DFT results

As$_2$Si$_7$Zn in I$\bar{4}$m2, no. 119 was studied in r²SCAN with independent particles and HSE06's gap, where its spread of the absorption onset energy E$_{onset}$ between polarisations equals 0.22 eV, its high-frequency dielectric constant ε$_∞$ in the independent-particle approximation equals 10.95, its photovoltaic efficiency limit for an absorber thickness of 500 nm equals 13.1 % and its optical absorption coefficient α at 589 nm equals 2.68 per μm.

A (0001) slab of BaCsSb in P$\bar{6}$2m, no. 189 was studied in r2SCAN meta-GGA, where its γ$_{surf}$ equals 0.32 J/m2.

CaNbN2 in R-3m (compare: mixture) was studied in PBEsol against the same mixture relaxed again, where its PBEsol energy relative to the mixture of competing phases equals -36 meV atom⁻¹.

Within r²SCAN+rVV10, a (011) slab of Ba$_3$Ir in Cmcm, no. 63 is found to have a vacuum work function of 2.44 eV.

A (111) slab of AsZn in Pbca, no. 61 was studied in r²SCAN+rVV10, where its γ$_{surf}$ equals 0.70 J/m2.

Ba$_3$O$_6$Sn$_2$ in R3c, no. 161 was studied in HSE06 hybrid DFT, where its calculated direct band gap equals 3.29 eV, its mass per unit volume equals 6.24 g/cm3 and its formation energy with respect to competing phases equals 123 meV atom⁻¹.

BeGeSb2 in I-42d was studied in strained cells' levels (r²SCAN, without spin-orbit coupling), where its deformation potential constant E$_1$ for electrons equals 1.1 eV.

coesite (O$_2$Si) was studied in DFT (PBEsol), where its E$_{form}$ equals -2.83 eV per atom. Experimentally, it has a formation enthalpy of -907.6 kJ/mol, or -3.136 eV/atom (coesite, 298 K).

IOTm in P4/nmm, no. 129 was studied in r²SCAN+rVV10, where its E$_{form}$ equals -3.10 eV per atom.

ZnBeTe2 in P-4m2 was studied in r2SCAN meta-GGA, where its volume equals 25.5 Å^3/atom.

KMgO$_4$P in P2$_1$, no. 4 was studied in r2SCAN meta-GGA, where its modulus of rigidity equals 21 GPa and its Young's modulus E equals 55 GPa.

Within r2SCAN meta-GGA, AgPtAl2O4 in P2/m is found to have a volume of 10.7 Å^3/atom.